InGaS$_2$, isolated sheet, lattice fixed to that of InGaSe$_2$ by LDA (remark: without LO-TO splitting) -> maximum zone-center phonon frequency (no LO-TO splitting) 308 1/cm
monoclinic W$_2$MoS$_3$Se$_3$ (Cm), under biaxial strain of +0.8% in the (001) plane by PBE+D3(BJ) -> a 12.69 Å, unit-cell parameter b 3.244 Å, length of lattice vector c 9.715 Å, crystallographic density D$_x$ 7.796 g/cm3, average distance from each atom to its closest neighbor 2.445 Å, shortest Se–X distance (X in the first shell) 2.531 Å
VBrCl (Cm), +1% uniaxial strain along [100] by PBE+D3(BJ) -> magnetic moment per atom 0.00 μB/atom
hexagonal TaCo (P$\bar{6}$m2) by GGA-PBEsol -> crystallographic density D$_x$ 14.09 g/cm3, average distance from each atom to its closest neighbor 2.629 Å, a 2.808 Å, length of lattice vector c 4.139 Å, average distance from the Ta site to its 6 nearest neighbors 2.629 Å